First-principles data

| formula | case | functional | remark | transition level above valence band of amorphous ZrO2 (+1/-1) [eV] |
|---|---|---|---|---|
| interstitial H near the interface of amorphous ZrO2 on amorphous Al2O3 | 4.7 Å into the amorphous Al2O3 from interface 2, bonded to 1 O at charge +1, bonded to 2 Al at charge -1 | HISS | one site in one model; its depth differs with its charge; the same calculation in HSE06 missed its lab check | 4.46 |